First-principles data

cadmium zirconium oxide (Cd<sub>2</sub>Zr<sub>3</sub>O<sub>8</sub>) in C2/m, no. 12 (-2.4% uniaxial strain along [001], other dimensions held) was studied in HSE, where its calculated energy band gap equals 4.98 eV.

K<sub>2</sub>NaH<sub>2</sub>F in Cmcm, no. 63 was studied in AM05 (remark: doubtful: it includes the strain energy of another functional's geometry), where its alloy formation enthalpy from the I4/mmm parent compounds K<sub>3</sub>H<sub>2</sub>F and Na<sub>3</sub>H<sub>2</sub>F equals 24.97 meV/atom.